We ran r2SCAN on Zr64Pt23W8Cu5 amorphous alloy (remark: a learned potential made the glass) and found that its E is 72.772 GPa. When amorphous Ni67Ca16P12W5 is calculated with r2SCAN (remark: a learned potential made the glass; the density missed its lab check), the E is 84.784 GPa, the mean coordination by solid-angle shells is 11.330 and the mean bond length by solid-angle shells is 2.657 Å. We ran r2SCAN on Co80Hf20 amorphous alloy (remark: a learned potential made the glass; the density missed its lab check) and found that its E is 133.542 GPa, its mean coordination by solid-angle shells is 12.465 and its mean bond length by solid-angle shells is 2.632 Å. We ran r2SCAN on Co88Nb12 amorphous alloy (remark: a learned potential made the glass; the density missed its lab check) and found that its E is 137.857 GPa, its mean coordination by solid-angle shells is 12.640 and its mean bond length by solid-angle shells is 2.562 Å.